Calculated properties

InGaZnO4 (space group P2/m), Os on Ga's site, with its cations ordered, in its lowest form at each charge
functional: r2SCAN
remark: the supercell may bias an open shell's anisotropy; not checked against measurements
change in formation energy per unit tensile biaxial strain in the (001) plane for charge state +2 with the Fermi level at the valence band maximum: 33 meV/%
strain derivative of the defect formation energy under uniaxial tension along [100], charge state +2, Fermi level at the VBM: 1 meV/%

alpha-quartz silica (space group P3₂21), copper interstitial, in its lowest form at each charge
functional: r2SCAN
remark: the supercell may bias an open shell's anisotropy; not checked against measurements
change in formation energy per unit tensile biaxial strain in the (001) plane for charge state +2 with the Fermi level at the valence band maximum: -21 meV/%
dE_f/dε for uniaxial stress ∥ [100] (ε > 0 in tension, q = +2, EF = E_VBM, min. over orientations): -28 meV/%
strain coefficient of the formation energy (tension positive) for uniaxial loading along [100] with free lateral relaxation, most positive over orientations, charge +2, Fermi level at EV: 24 meV/%

β-gallium(III) oxide, fluorine-for-oxygen substitution adjacent to a vacant gallium site, in its lowest form at each charge
functional: DD-r2SCAN
remark: the supercell may bias an open shell's anisotropy; not checked against measurements
dE_f/dε for biaxial strain in the (001) plane, tension positive, q = 0: 87 meV/%
∂E_form/∂ε for [100] uniaxial loading with free lateral relaxation, tensile strain positive, charge 0: -30 meV/%

m-hafnia, interstitial hafnium, in its lowest form at each charge
functional: DD-r2SCAN
remark: the supercell may bias an open shell's anisotropy; not checked against measurements
change in formation energy per unit tensile biaxial strain in the (001) plane for charge state +3 with the Fermi level at the valence band maximum: -222 meV/%
strain derivative of the defect formation energy under uniaxial tension along [100], charge state +3, Fermi level at the VBM: -26 meV/%

β-silicon nitride, manganese-for-silicon substitution, in its lowest form at each charge
functional: DD-r2SCAN
remark: the supercell may bias an open shell's anisotropy; not checked against measurements
change in formation energy per unit tensile biaxial strain in the (001) plane for charge state -1 with the Fermi level at the valence band maximum: -162 meV/%
dE_f/dε for uniaxial stress ∥ [100] (ε > 0 in tension, q = -1, EF = E_VBM, min. over orientations): -84 meV/%
strain coefficient of the formation energy (tension positive) for uniaxial loading along [100] with free lateral relaxation, most positive over orientations, charge -1, Fermi level at EV: 5 meV/%